DFT results

| Compound | Symmetry | Case | Theory | Remark | Highest-frequency Γ mode without LO–TO splitting [1/cm] |
|---|---|---|---|---|---|
| orthorhombic RePd4Ag | Pmmm, no. 47 | - | MACE-MPA-0 (machine-learned potential) | without LO-TO splitting | 182 |
| tetragonal Ag5CuO2Te | P4/mmm, no. 123 | - | PBEsol | without LO-TO splitting | 641 |
| tetragonal V5RhSi2 | P-4m2, no. 115 | - | PET-OMat-S (machine-learned potential) | without LO-TO splitting | 368 |
| rhombohedral Ba2NCl | R-3m, no. 166 | - | r2SCAN | without LO-TO splitting | 364 |
| FeIr2Zn | P4/mmm | - | PBEsol | not the ground state; without LO-TO splitting | 284 |
| tetragonal BaAl2TiO6 | P4/mmm, no. 123 | - | SevenNet-0 (machine-learned potential) | without LO-TO splitting | 937 |
| tetragonal Ac2Y4O8IBr | I4/mmm, no. 139 | - | MACE-MPA-0+D3(BJ) (machine-learned potential) | without LO-TO splitting | 628 |
| AuCu3-type YPt3 | - | - | PBEsol | without LO-TO splitting | 204 |
| V4Ni3 | P6/mmm | - | PBEsol | without LO-TO splitting | 420 |
| orthorhombic TaNb2VN4 | Pmm2, no. 25 | - | PBEsol | without LO-TO splitting | 660 |
| rhombohedral MnFeF6 | R-3, no. 148 | - | PBEsol | not the ground state; without LO-TO splitting | 525 |
| cubic ScAg2Zn | Fm-3m, no. 225 | - | PBEsol | without LO-TO splitting | 226 |
| orthorhombic Ni2Cu2Sn3 | Amm2, no. 38 | - | r2SCAN | without LO-TO splitting | 225 |
| orthorhombic RhIn3 | Pnma, no. 62 | - | MACE-MPA-0 (machine-learned potential) | without LO-TO splitting | 189 |
| tetragonal Hf2RePt | P4/mmm, no. 123 | - | PET-OMAD-S (machine-learned potential) | without LO-TO splitting | 196 |
| orthorhombic Ni6Al5Ga | Cmmm, no. 65 | - | PBEsol | without LO-TO splitting | 371 |
| PdPtSi2 | Pmc21 | - | HISS | without LO-TO splitting | 412 |
| HfNb2Cr2N5 | Imm2 | - | MACE-MPA-0 (machine-learned potential) | without LO-TO splitting | 540 |
| hexagonal ZrPdNiAl | P-6m2, no. 187 | - | PET-OMat-S (machine-learned potential) | without LO-TO splitting | 325 |
| tetragonal Au6InAl | P4/mmm, no. 123 | in the unit cell of Pt6InAl | PBEsol | without LO-TO splitting | 267 |
| Nb6MnIn | Pm-3 | - | PBEsol | without LO-TO splitting | 277 |
| rhombohedral Ir4Mn | R-3m, no. 166 | - | MACE-MPA-0 (machine-learned potential) | not the ground state; without LO-TO splitting | 225 |
| Sc5RuPd4 | P4/mmm | - | PBEsol | without LO-TO splitting | 308 |
| orthorhombic NaBF4 | - | uniaxial [001] strain of -1.2% | PBEsol | without LO-TO splitting | 1085 |
| AuCuSb | P213 | - | PET-MAD-S 1.6 (machine-learned potential) | without LO-TO splitting | 185 |
| tetragonal Fe5Co4Ni | P4/m, no. 83 | - | MEAM (force field) | without LO-TO splitting | 298 |
| Mg3SSe2 | P3m1 | - | PBEsol | without LO-TO splitting | 374 |
| monoclinic Bi2ScS4Cl | C2/m, no. 12 | - | PET-OMAD-S (machine-learned potential) | without LO-TO splitting | 298 |
| TlScO2 | Ima2 | - | MACE-MPA-0 (machine-learned potential) | without LO-TO splitting | 659 |
| AuScO2 | R-3m | - | r2SCAN+D3(BJ) | without LO-TO splitting | 676 |
| orthorhombic C3H20N4Se10 | Fmm2, no. 42 | - | SevenNet-l3i5+D3(BJ) (machine-learned potential) | doubtful: it relaxed to a cell whose proportions differ from the given one's by over 8%; without LO-TO splitting | 3130 |
| trigonal AgInS2 | P3m1, no. 156 | in the unit cell of AgInSe2 | PBEsol | without LO-TO splitting | 287 |